First-principles data

Task: estimate the HSE12s result for a film with its surfaces parallel to the (100) planes of Al2Y4O (ca. 11 Å thick, in the ordered crystal's own setting, outermost Y sites occupied by In).
Answer: calculated electronic band gap 0.00 eV